Calculated properties

PBE with spin-orbit coupling gives As3 Ga4 P1 in P-43m (gap: own, wavelength: 589, thickness: 500) a birefringence at 589 nm with spin-orbit coupling of 0.000.